## Ca2AuCuP2 in P-6m2, (10-10)-plane biaxial strain: +0.5%
DFT (r2SCAN) results
remark: without LO-TO splitting
top zone-centre optical mode: 286 cm^-1

## Au2CdSnSeSTe2 in Cm
DFT (r2SCAN) results
remark: without LO-TO splitting
top zone-centre optical mode: 282 cm^-1

## Cs2AuCl in P4/mmm
DFT (r2SCAN) results
remark: without LO-TO splitting
top zone-centre optical mode: 113 cm^-1

## K3TaSeTe3 in R3m, uniaxial strain ∥ [1-100]: +2.4%, transverse dimensions constant
DFT (r2SCAN) results
remark: without LO-TO splitting
top zone-centre optical mode: 282 cm^-1

## HgScAu2Si2 in P-6m2
hybrid DFT (HSE06) results
remark: without LO-TO splitting
top zone-centre optical mode: 327 cm^-1

## Ag2HgSnS4 in I-42m, [001] axis strained uniaxially by -0.5%
MACE-MPA-0 (machine-learned potential) results
remark: without LO-TO splitting
top zone-centre optical mode: 298 cm^-1

## SrLaAg2Sb2 in P-3m1, on the lattice of SrLaPd2Sb2
SevenNet-l3i5 (machine-learned potential) results
remark: without LO-TO splitting
top zone-centre optical mode: 164 cm^-1

## Cr4Ru in I4/m, (001)-plane biaxial strain: +2%
hybrid DFT (HSE06) results
remark: without LO-TO splitting
top zone-centre optical mode: 322 cm^-1

## Na2In2Se3Te in C2
r²SCAN+D3(BJ)-ATM results
remark: without LO-TO splitting
top zone-centre optical mode: 217 cm^-1

## CsK2Cl3 in P-3m1
N12 results
remark: without LO-TO splitting
top zone-centre optical mode: 172 cm^-1

## MnCo5Ni2 in I4/mmm, using the MnCo5Pt2 cell parameters
DFT (r2SCAN) results
remark: without LO-TO splitting
top zone-centre optical mode: 258 cm^-1

## Al4N3Sb in Pmm2, on the lattice of Al4N3As
DFT (r2SCAN) results
remark: without LO-TO splitting
top zone-centre optical mode: 722 cm^-1

## InAl2BN4 in P-42m, at 5 GPa
DFT (r2SCAN) results
remark: without LO-TO splitting
top zone-centre optical mode: 778 cm^-1

## ZnCd2HgS4 in P-42m
DFT (r2SCAN) results
remark: without LO-TO splitting
top zone-centre optical mode: 298 cm^-1

## MoAs2 in C2/m, [001] axis strained uniaxially by +4.5%
MACE-MPA-0 (machine-learned potential) results
remark: without LO-TO splitting
top zone-centre optical mode: 247 cm^-1

## CuAuSn in I4/mmm
PET-OMAD-S (machine-learned potential) results
remark: without LO-TO splitting
top zone-centre optical mode: 179 cm^-1